Si: silicon with 3 As added and 4 Si removed, in charge state +1, structure 223952 | PBEsol | energy relative to the starting structure: 0.10 eV